Calculated properties

1. free-standing (001) slab of tetragonal (P42/nmc) HfO2 with 4 cation layers, both surfaces with 2 × (2 F in place of one O) per 25 Å² cell each, indexed to a 3.6 Å × 3.6 Å × 5.2 Å cell: one-shot HSE06 on r2SCAN+rVV10 orbitals and geometries (remark: not checked against measurements) bulk energy difference ΔE, parent phase minus monoclinic (P21/c) phase 155.5 meV per cation
2. free-standing ZrO2 slab (parent phase: polar orthorhombic Pca21, orientation: (001), cation layers: 2), polar c axis, 1 F⁻ adsorbed on the positive surface and 1 O replaced by F on the negative surface per 27 Å² cell, faces labeled by the as-cut polarization: HSE06 on r2SCAN+rVV10 geometries (remark: not checked against measurements) bulk energy difference ΔE, parent phase minus monoclinic (P21/c) phase 62.7 meV per cation
3. free-standing Hf0.5Zr0.5O2 slab (parent phase: polar orthorhombic Pca21, orientation: (001), cation layers: 6), HCl coverage of 1 per 26 Å² on each side, polar axis along [001], Hf and Zr on alternating planes, faces identified by the as-cut polarization: r2SCAN on r2SCAN+rVV10 geometries (remark: not checked against measurements) bulk energy difference ΔE, parent phase minus monoclinic (P21/c) phase 55.3 meV per cation